According to rigid-ion Morse (force field), the (100) surface of MgZnO2 (Ama2) (14.8 Å film) has a specific surface energy of 1.3 J/m^2.

At the DFT (PBEsol) level, Mn substituting for Cr in CrTiN2 (P4/mmm) (1 in 8) shows a DOS within ~0.4 eV of EF of 0.469 states/eV per atom, a spin polarization near EF of 10.82 %, a total spin magnetic moment of the cell of 19.49 Bohr magnetons and a largest atomic spin magnetic moment of 2.766 Bohr magnetons.

According to PBEsol+D3(BJ), the neutral H interstitial in L12 Ag3In (cell size N_atoms = 32) (remark: doubtful: the k-mesh, or the interpolation on it, may be too coarse) has a DOS within ~0.4 eV of EF of 0.287 states/eV per atom.

At the PBE+D3(BJ) level, TaNbO2S2 (Cm) shows a DOS within ~0.2 eV of EF of 0.428 states/eV per atom.